First-principles data

[DFT-r2SCAN] TaAlGe (tantalum aluminum germanide) (space group P3212): K_0 = 156 GPa
[r²SCAN+rVV10] In3Te2Se (space group I4/mmm): K_0 = 51 GPa
[DFT-r2SCAN] PtGa (space group P63/mmc): K_0 = 159 GPa
[r²SCAN+D4] Pt2S3 (space group R-3m): K_0 = 55 GPa
[DFT-r2SCAN] Sr2TcO4 (strontium technetium oxide) (space group I4/mmm): K_0 = 142 GPa
[DFT-r2SCAN] Mg3CaGeN4 (space group Cm): K_0 = 120 GPa
[DFT-r2SCAN] RbMo6Se7 (space group R-3): K_0 = 34 GPa
[r²SCAN+U+rVV10] Tl2Mn3F8 (space group C2/m): K_0 = 43 GPa
[r²SCAN+rVV10] Nd6OsTe2 (space group P-62m): K_0 = 60 GPa
[DFT-r2SCAN] V2TbK2RbO8 (space group P-3m1): K_0 = 51 GPa
[DFT-r2SCAN] SmMg2Si2 (samarium magnesium silicide) (space group P4/mmm): K_0 = 74 GPa
[DFT-r2SCAN] Zr-Cu-Zn compound ZrCuZn5 (space group P4/mmm): K_0 = 104 GPa
[DFT-r2SCAN] IrSi64 (iridium silicide) (space group R-3m): K_0 = 97 GPa
[DFT-r2SCAN] L10 GaTi (space group P4/mmm): K_0 = 128 GPa
[DFT-r2SCAN] Ti-Ir-Pt compound TiIrPt2 (space group P4/mmm): K_0 = 282 GPa
[DFT-r2SCAN] InGaAl2O6 (space group C2/c): K_0 = 125 GPa